* isolated neutral K–Ca atom pair, different orbitals for different spins, lowest state found: scalar-relativistic r2SCAN net number of unpaired electrons at 0.6 Å 3, net number of unpaired electrons at 0.7 Å 3, net number of unpaired electrons at 0.8 Å 5, net number of unpaired electrons at 0.9 Å 5, net number of unpaired electrons at 1 Å 3, net number of unpaired electrons at 1.1 Å 3
* nitrogen incorporated in place of oxygen in a low-density amorphous InGaZnO$_4$ network (mass density 5.53 g/cm³), on O site, pre-defect bond distances to Ga/Zn/Zn = 1.85/1.87/1.97 Å: DD-PBE0 (remark: a learned potential made the glass; not checked against measurements, and a related check on crystals missed; one site in one model) energy of the oxygen vacancy filling reaction with half a molecule of N$_2$ (defect charge 0 unfilled and -1 filled, Fermi level at the conduction band minimum, negative if favoured) 0.51 eV, energy of the oxygen vacancy filling reaction with half a molecule of N$_2$ (defect charge +2 unfilled and -1 filled, Fermi level at the conduction band minimum, negative if favoured) 0.07 eV
* uptake of H⁺ and Cl⁻ ions by the [VO$_2$Cl(OH)]⁻ anion in aqueous medium to form [VO$_2$Cl$_2$]⁻ plus H$_2$O: r2SCAN-D4/SMD//B3LYP-D4 with 12 explicit outer waters (remark: not checked against measurements, and ωB97M-V/SMD's mean absolute error on binding constants is 1.8 log units) log K at 25 °C -6.5
* intermediate in the insertion reaction AlH(CH$_3$)$_2$ + SiCl$_2$ → Al(SiHCl$_2$)(CH$_3$)$_2$ in the gas phase, singlet, both breaking and forming bonds present, off the reaction path: PBE0-D3(BJ)//ωB97X-D3(BJ) (remark: not checked against measurements) enthalpy relative to the separated reactants at 298 K -138.6 kJ/mol
* monoclinic HfO$_2$($\bar{1}$11) with hydroxyl coverages of 2.3 OH/nm² (terminal) and 2.3 OH/nm² (bridging), reaction O-H* + MoF6 → O-MoF5* + HF (first ligand exchange), lateral cell area of 1.31 nm²: HSE06-D3(BJ)//r2SCAN+rVV10 (remark: not checked against measurements; includes a rearrangement after desorption; other bonds change too) desorption energy of the gas-phase product -0.41 eV
* amorphous Ta$_2$O$_5$ with 4.7 OH/nm², H2O adsorbed on a full inhibitor layer of bis(dimethylamino)dimethylsilane (bound by SiMe2(NMe2)2 + H* → SiC4H12N* + C2H7N; 3.1 per nm²), slab cell with a surface area of 1.27 nm²: transition-state theory on r2SCAN+rVV10 (remark: this method missed its lab check on layers' densities and losses; one patch of a glass that a learned potential made; the slab has a lower form) Arrhenius parameter E$_a$ of molecular desorption at 250 °C 0.64 eV, log10 of the desorption prefactor of the molecularly adsorbed species in s⁻¹ at 250 °C 16.2, log10 k$_{des}$ (k$_{des}$ in s⁻¹) for desorption of the intact molecule at 150 °C 8.5, log10 k$_{des}$ (k$_{des}$ in s⁻¹) for desorption of the intact molecule at 250 °C 10.0, log10 k$_{des}$ (k$_{des}$ in s⁻¹) for desorption of the intact molecule at 350 °C 11.0, log10 k$_{des}$ (k$_{des}$ in s⁻¹) for desorption of the intact molecule at 450 °C 11.6
* amorphous SiO2 with 4.1 OH per nm², reaction [C4H12NSi]* + Ru(C6H6)(chd) → [C4H12NSi]Ru(C6H6)* + chd (Ru(C6H6)(chd) = (benzene)(1,3-cyclohexadiene)ruthenium) at a full inhibitor layer of bis(dimethylamino)dimethylsilane (bound by SiMe2(NMe2)2 + H* → SiC4H12N* + C2H7N; 2.1 per nm²), 1.45 nm² cell: ωB97M-V//r2SCAN+rVV10 (remark: not checked against measurements; one patch of a glass that a learned potential made; the separated products may be too high; the slab has a lower form) ΔE$_{rxn}$ (separated reactants → separated products) 2.24 eV
* TiN(111) capped with a complete NH layer in place of the next N layer, reaction N-H* + Ru(EtCp)2 → N-Ru(EtCp)* + EtCpH (Ru(EtCp)2 = bis(ethylcyclopentadienyl)ruthenium), slab cell with a surface area of 0.93 nm²: r2SCAN+rVV10 (remark: this method missed its lab check on barriers; a structure isn't fully relaxed; crowded by its periodic images; the path was followed in a higher electronic state) E$_{TS}$ − E$_{IS}$, with the adsorbed state as initial state (IS) 3.22 eV, ΔE$_{TS}$ (vs. separated reactants) 2.21 eV
* gas-phase ion-pair dissociation e⁻ + SnHBr → SnBr⁺ + H⁻ + e⁻: r2SCAN-D4//ωB97X-D3(BJ) (remark: not checked against measurements) thermodynamic energy threshold E$_{thr}$ at 0 K 8.92 eV
* structural model 2 of SiO$_2$ on (001)-oriented Si, O atom (bonded to 2 Si at 1.61 to 1.62 Å with an angle of 170°; 2.3 Å from the defect's centre; 2.1 Å into the amorphous SiO2 from the interface) at an O vacancy (charge 0; 0.2 Å into the amorphous SiO2 from the interface) in a stack: r2SCAN ΔSCF on HSE06 geometries (remark: atoms' shifts narrowly missed their lab check; one small model of the interface) XPS binding-energy shift of O 1s from the same atom's defect-free value -0.27 eV
* bare Pt(111), MoCl5 adsorbed on a full inhibitor layer of trimethoxy(propyl)silane (bound by Si(nPr)(OMe)3 → SiC6H15O3* + ½ H2; 1.8 per nm²), 1.67 nm² cell, gas at 10 Pa: transition-state theory on rev-vdW-DF2//r2SCAN+rVV10 (remark: not checked against measurements; it binds more strongly between the inhibitors; the adsorbed precursor is ionized, so this holds only at about one per cell; with estimated vibrations) log10(equilibrium coverage) of the molecularly adsorbed species at 400 °C, as a fraction of sites and with reactions neglected -5.5
* ferroelectric LiNbO3 [R3c], Na on Nb's site: r2SCAN with HSE06 band edges (remark: not converged with the cell's size; a lower state may be missing; the carriers may be the host's own; a charge may not be stable; the host's gap is unsure; the carriers probably lie mostly on the host's atoms) E(4+/3+) - E$_{VBM}$ 0.37 eV, E$_{CBM}$ - E(4+/3+) 4.66 eV
* dissociative electron attachment to gas-phase InH$_3$(PH$_3$) yielding H⁻ and InH$_2$(PH$_3$): B2GP-PLYP-D3(BJ)//ωB97X-D3(BJ) (remark: not checked against measurements) thermodynamic energy threshold E$_{thr}$ at 0 K 2.52 eV
* S substituting for Ru at the Σ3 (111)[1-10] symmetric tilt grain boundary in CsCl-type RuAl, substituting for Ru 1.2 Å from the boundary plane, one solute atom per 0.62 nm²: r2SCAN (remark: not checked against measurements) solute binding energy relative to a substitutional site in bulk RuAl, negative if bound -1.33 eV
* one added water molecule (whole or as two hydroxyls) in amorphous In-Zn oxide (In:Zn = 2:1), charge 0, as two hydroxyls, with O bonded to In at 2.19 Å, In at 2.22 Å, In at 2.29 Å, and O bonded to In at 2.14 Å, In at 2.22 Å, In at 2.50 Å: r2SCAN (remark: a learned potential made the glass) highest harmonic vibrational frequency of the defect atoms (host fixed) 3592 cm-1, average partial charge of that oxygen from Bader analysis -1.29 e
* the aqueous oxidation of the Si-Si bond of Si(GeH3)(SiH3)(OH)-SiH3 (a cluster model of SiGe) by peracetic acid, 3 further explicit waters, etchant at 1 mol/L, multistep oxidation: r2SCAN-D4/SMD//B3LYP-D4 (remark: this method missed its lab check) Δ‡G at 25 °C (greatest increase from the reactants or any preceding local minimum) 66.4 kJ/mol, common logarithm of the transition-state theory (TST) rate per bond per second in 1 molar etchant at 25 °C 1.2
* N$_2$ adsorbed on the Mo(110) surface: rev-vdW-DF2 change in zero-point vibrational energy (ZPVE) upon adsorption 0.02 eV, q$_{Bader}$(ads) -1.41 e, adsorption-induced work function shift Δφ for a surface area of 1.12 nm² per adsorbate 0.04 eV, ω$_{max}$ of the adsorbate (harmonic) 1111 cm-1
* Si, Ti$_{i}$ center, charge +1, spin 3/2, about Td symmetry, nucleus: Si with 4 Si at 2.33 to 2.42 Å and 1 Ti at 2.47 Å, 2.47 Å from the atom with the most spin, mean of 4 alike: HSE06 Voronoi spin population of the atom 0.051 electrons, s-orbital spin population in the atom's PAW sphere -0.003 electrons, integrated p spin density inside the atomic PAW sphere -0.011 electrons, d-orbital spin population in the atom's PAW sphere 0.015 electrons
* O vacancy near the interface of a HfO$_2$ and SiO$_2$ bilayer on Si(110), HfO$_2$ outermost, in a-HfO$_2$, 0.9 Å from interface 2, the first SiO$_2$–HfO$_2$ interface, 3-fold Hf-coordinated site: TASK (remark: one site in one model; a lower structure may be missing; the same calculation in HSE06 missed its lab check) effective correlation energy U for defect charge q = +1 -0.26 eV
* amorphous In$_2$O$_3$ (a-In$_2$O$_3$), O atom (bonded to 4 In; 3.40 Å from the defect) at interstitial H (charge +1; as a hydroxyl; nearest metals In at 2.6 Å, In at 2.6 Å, In at 2.8 Å, In at 2.8 Å and In at 3.5 Å): r2SCAN (remark: not checked against measurements; a learned potential made the glass; without the cell's charged background, about 0.2 eV higher per unit of positive charge; with the core hole its sign may differ) initial-state chemical shift of the O 1s binding energy from its mean in the defect-free film 0.18 eV, O 1s BE shift (initial state only, same atom, defective minus pristine) -0.02 eV
* short-circuited Ir(111)/Hf$_{0.5}$Zr$_{0.5}$O$_2$(111)/Ir(111) capacitor with the film in the ferroelectric Pca2_1 phase, 8 cation planes thick, ordered alloy, fcc Ir strained to fit the film, abrupt single-domain model, polarization counted from cubic fluorite, at the interface that the polarization points away from: r2SCAN+rVV10 (remark: not checked against measurements) interlayer spacing between the last cation layer of the film and the first electrode layer 2.95 Å, corrugation of the electrode plane nearest the film 0.16 Å, net charge of the nearer electrode half by Bader partitioning, normalised to interface area 0.70 e/nm², mean Bader charge on the outermost oxygen atoms of the film -1.21 e, maximum height of the film's O atoms above its outermost cation plane 1.01 Å
* CHNC(CH3)NC adsorbed on Ru(0001): rev-vdW-DF2 q$_{Bader}$(ads) -0.89 e, adsorption-induced work function shift Δφ for a surface area of 1.02 nm² per adsorbate -0.63 eV, ω$_{max}$ of the adsorbate (harmonic) 3065 cm-1
* non-crystalline ZrF$_4$, reaction Zr(CH3)3* + F* → Zr vacancy + ZrF(CH3)3(g) at a top Zr atom (originally bonded to 6 F), A = 1.39 nm² per surface cell: HSE06-D3(BJ)//r2SCAN+rVV10 (remark: not checked against measurements; one site of one small amorphous model) energy cost of releasing the etch product from the surface into the gas phase 2.38 eV
* asymmetric 77° ($\bar{7}$ 1 5)/(0 1 $\bar{2}$) GB in C54-phase TiSi$_2$, axes chosen with a < b < c: LAK + Landauer transport (remark: the same calculation in r2SCAN missed its lab check on pure metals' clean boundaries; a form of nearly equal energy has another resistance) RA 2.33 fΩ m², ⟨R⟩ for electrons impinging from the ($\bar{7}$ 1 5) grain 61.2 %, ⟨R⟩ for electrons impinging from the (0 1 $\bar{2}$) grain 57.2 %, conductance per area from the Landauer formula 0.2538 ×10¹⁵ S/m²